DFT results

ScZrPd6 in P63/mmc
functional: r2SCAN meta-GGA
shear modulus G: 76 GPa
Young's modulus of elasticity: 199 GPa

CsCu2NbTe4 in C2
functional: r²SCAN+rVV10
shear modulus G: 11 GPa
Young's modulus of elasticity: 29 GPa

NiB4O7 in F-43m
functional: r²SCAN+U
shear modulus G: 85 GPa
Young's modulus of elasticity: 224 GPa

ordered Ge0.5Si0.5As in R3m
functional: r²SCAN+rVV10
shear modulus G: 28 GPa
Young's modulus of elasticity: 67 GPa

rhombohedral CsGeCl3 in R3m
functional: r²SCAN+rVV10
shear modulus G: 9 GPa
Young's modulus of elasticity: 23 GPa

CaSc4Se4I2 in P-3m1
functional: r²SCAN+rVV10
shear modulus G: 22 GPa
Young's modulus of elasticity: 57 GPa

MgCrCo2P2 in P2_1/m
functional: r2SCAN meta-GGA
shear modulus G: 102 GPa
Young's modulus of elasticity: 251 GPa

CoN in F-43m
functional: r²SCAN+rVV10
shear modulus G: 54 GPa
Young's modulus of elasticity: 150 GPa

ScAl3(BO3)4 in R32
functional: r²SCAN+rVV10
shear modulus G: 102 GPa
Young's modulus of elasticity: 264 GPa

2H-WSe2 in P63/mmc
functional: r²SCAN+rVV10
shear modulus G: 28 GPa
Young's modulus of elasticity: 72 GPa
expt.: WSe2 (P63/mmc): Young's modulus 258.6 GPa (monolayer)

Cs2SiICl3 in Pnma
functional: r²SCAN+rVV10
shear modulus G: 5 GPa
Young's modulus of elasticity: 14 GPa

Li2Zr2Rh2TlSb in I-42d
functional: r²SCAN+rVV10
shear modulus G: 66 GPa
Young's modulus of elasticity: 170 GPa

IrPtGa3 in P-4c2
functional: r2SCAN meta-GGA
shear modulus G: 61 GPa
Young's modulus of elasticity: 162 GPa

Sr3Ge2O7 in I4/mmm
functional: r2SCAN meta-GGA
shear modulus G: 96 GPa
Young's modulus of elasticity: 237 GPa

Y3AlSi5 in P-62m
functional: DFT (PBEsol)
shear modulus G: 28 GPa
Young's modulus of elasticity: 77 GPa

Ba7O6 in P-3m1
functional: r²SCAN+rVV10
shear modulus G: 13 GPa
Young's modulus of elasticity: 36 GPa

ZrOSe in P213
functional: r2SCAN meta-GGA
shear modulus G: 55 GPa
Young's modulus of elasticity: 145 GPa

TlSbSe2 in C2/c
functional: r²SCAN+rVV10
shear modulus G: 9 GPa
Young's modulus of elasticity: 25 GPa

RbNaMgBr2Cl2 in Pmc2_1
functional: r2SCAN meta-GGA
shear modulus G: 13 GPa
Young's modulus of elasticity: 32 GPa

Li6Ca2SnS6 in R-3
functional: r2SCAN meta-GGA
shear modulus G: 34 GPa
Young's modulus of elasticity: 83 GPa

MnNiAs in P4/nmm
functional: r2SCAN meta-GGA
shear modulus G: 43 GPa
Young's modulus of elasticity: 113 GPa

Fe5Te4 in P4mm
functional: r2SCAN meta-GGA
shear modulus G: 24 GPa
Young's modulus of elasticity: 60 GPa

Nb2VO4 in Cm
functional: r²SCAN+U
shear modulus G: 118 GPa
Young's modulus of elasticity: 288 GPa

Ba3MgGeN4 in Pnna
functional: r2SCAN meta-GGA
shear modulus G: 32 GPa
Young's modulus of elasticity: 85 GPa